Simulation summary

Within DFT (r2SCAN), Ru2GaAl2 (I4/mmm) (wavelength: 633, thickness: 10) is found to have a variation of reflectance R with polarisation at 633 nm of 22 points. Within HSE06+D3, K5(NO2)(OH)4 (P1) is found to have a magnetization M of 0.00 μ_B/atom. Within DFT (r2SCAN), Ba(IO3)2 (R3) is found to have a high-frequency dielectric constant of 3.31, a wavenumber of the lowest optical phonon at the Γ point of 55 1/cm, a highest optical phonon frequency for q → 0 including the nonanalytic term of 820 1/cm and a mean polar phonon frequency of 76 1/cm. AlTiTaO6 (P312) was studied in hybrid DFT (HSE06), where its computed lowest direct bandgap equals 4.22 eV. cubic Cu2Te was studied in r2SCAN+rVV10, where its cell volume per atom equals 18.8 Å3/atom. Ba2ZnTeO6 (Fm-3m) was studied in hybrid DFT (HSE06), where its magnetization M equals 0.00 μ_B/atom. Hg2Nb2O6Se (C2) was studied in DFT (r2SCAN), where its ρ equals 7.76 g cm⁻³, its energy relative to competing phases equals 54 meV per atom and its atomization energy per atom equals 4.97 eV atom⁻¹. GaZr2GeTe2 (P-4m2) was studied in DFT (PBEsol), where its phonon-limited electrical resistivity at 300 K in the lowest-resistivity direction equals 16.15 μΩ-cm, its resistivity anisotropy ρ_max/ρ_min equals 2.85, its phonon contribution to the electrical resistivity at 77 K (Ziman formula) equals 3.09 μΩ-cm, its temperature coefficient of resistivity (TCR) due to electron-phonon scattering at 300 K equals 0.36 % per K, its Drude relaxation time at 300 K equals 20.9 fs and its Drude plasma frequency ωp from PBEsol equals 3.37 eV. Within linear response in PBEsol, La6InGa (P4/mmm) is found to have an electron-phonon coupling strength of 1.82. Y3P2Se (Immm) was studied in DFT (PBEsol), where its ρ(300 K) equals 15.1 μΩ-cm. Fe2RuSi (F-43m) was studied in DFT (r2SCAN), where its ρ equals 8.36 g cm⁻³, its energy relative to competing phases equals 26 meV per atom, its atomization energy per atom equals 5.39 eV atom⁻¹ and its DOS at the Fermi level equals 0.47 per eV per atom. ZnTe (P6422) was studied in hybrid DFT (HSE06), where its computed bandgap equals 1.44 eV. Measurements on ZnTe (cubic, F-43m) find a band gap of 2.25 eV (300 K). BeZn2P2 (P42/nmc) (temperature: 300) was studied in PET-MAD, anharmonic (SCPH), static frequency at 300 K, on a structure that the potential relaxed and DFT didn't, where its static-limit frequency of the softest q = 0 optical phonon at 300 K from SCPH with a machine-learned force field equals -45 1/cm. InAlSe2 (I4/mcm) was studied in r2SCAN+rVV10, where its formation enthalpy equals -0.78 eV atom⁻¹. GaAlSe3 (Cmc21) was studied in DFT (r2SCAN), where its electron effective mass equals 0.40 m0. HF (Cmc21) was studied in DFT (r2SCAN) (remark: without LO-TO splitting), where its highest optical phonon frequency at Γ equals 3202 1/cm. Within DFT (r2SCAN), CsSbO3 (R-3) is found to have a ρ of 5.01 g cm⁻³, an energy relative to competing phases of -9 meV per atom and an atomization energy per atom of 4.06 eV atom⁻¹. Within DFT (r2SCAN), LiCoAl5 (P4/mmm) is found to have a magnetization M of 0.00 μ_B/atom. Within r2SCAN+rVV10, BeAlF5 (P321) is found to have a static dielectric constant of 3.8. LaAgO2 (R-3m) was studied in DFT (r2SCAN), where its conduction-band density of states effective mass equals 0.82 m0, its smallest principal value of the conduction-band effective mass tensor equals 0.63 m0, its largest principal value of the conduction-band effective mass tensor equals 0.98 m0, its splitting between the lowest and next conduction bands at the conduction band minimum equals 2.06 eV, its density of states effective mass of holes mdh equals 17.79 m0 and its minimum eigenvalue of the hole effective-mass tensor equals 3.33 m0. Cd2Mn3O8 (C2/m) was studied in r2SCAN+U (remark: the magnetic order is undecided), where its magnetization M equals 0.69 μ_B/atom. Within DFT (r2SCAN), SrZn2Ge2 (I4/mmm) is found to have a bandwidth of hyperbolic dispersion of 0.00 eV, a CIELAB chroma C*ab of 6, a CIELAB L* of 77, an a* (+ red, − green) of 4, a colour coordinate b* of -4 and a lowest of the three principal plasma energies of 2.99 eV. Within r2SCAN+rVV10, Tl4CdI6 (P4/mnc) is found to have a formation enthalpy of -0.74 eV atom⁻¹. K2Ba2O3 (I213) was studied in DFT (r2SCAN), where its cell volume per atom equals 20.6 Å3/atom.